Simulation summary

Within rev-vdW-DF2, the band of the O-H stretch of OH bonded to Hf (the higher in wavenumber of 2 such; one mode per cell) at the reacting site after the step Hf-O-H* + SiCl4 → Hf-O-SiCl3* + HCl (earlier: HfCl4 binds at O-H and loses Cl as HCl, then H2O replaces the grafted group's Cl with OH, releasing HCl (three times)) on α-cristobalite SiO2(101) surface with 4.9 single silanol groups per nm² (1.6 nm² surface cell) (remark: such values missed their lab check in r2SCAN+rVV10; the product may have lower forms) is found to have a harmonic normal-mode frequency of 3735 cm^-1.
The band of the bend of SiH bonded to three Si (8 modes per cell) on (2×1)-reconstructed Si(100) surface with each dimer capped by one OH and one H and all OH on the same side of the row (1.2 nm² surface cell) was studied in rev-vdW-DF2, where its harmonic freq. (intensity-weighted avg.) equals 585 cm^-1.
The band of the scissor of NH2 bonded to Si (one mode per cell) at the reacting site before the step N-MoCl4* + NH3 → N-MoCl3(NH2)* + HCl (earlier: MoCl5 binds at N-H and loses Cl as HCl; one surface proton had also moved) on β-Si3N4(0001) functionalized with NH2 at 6.0/nm² and NH at 6.0/nm² (1.5 nm² surface cell) was studied in PBEsol (remark: such values missed their lab check in r2SCAN+rVV10), where its harmonic normal-mode frequency equals 1459 cm^-1.
Si on C's site next to vanadium (V, which isn't a vacancy) on Si's site in 4H-SiC (P63mc) (4H polytype, charge +2, Cs symmetry, local vibrational mode: the 3rd highest of 5, mostly of atoms other than the defect's Si, in a phonon gap) was studied in r2SCAN (remark: its lab check passed, but had no case like this), where its mode frequency (harmonic) equals 687 cm^-1.